First-principles data

U (Im-3m) was studied in PBEsol+SOC, where its density of states within about 0.2 eV of the Fermi level equals 3.438 states/eV per atom and its mean Fermi velocity equals 3.034 10⁵ m/s.